G₀W₀@r²SCAN predicts that monoclinic Au2S4Si (C2/m, monoclinic) (start: r²SCAN) has a lowest direct E_g^QP (G0W0 from r2SCAN) of 1.75 eV and a ΔE_g (direct minus fundamental, G0W0 from r²SCAN) of 0.02 eV. G₀W₀@r²SCAN predicts that tetragonal lithium tetrafluoroborate (LiBF4) (I41/amd, tetragonal) has a lowest direct E_g^QP (G0W0 from r2SCAN) of 14.82 eV and a ΔE_g (direct minus fundamental, G0W0 from r²SCAN) of 0.00 eV.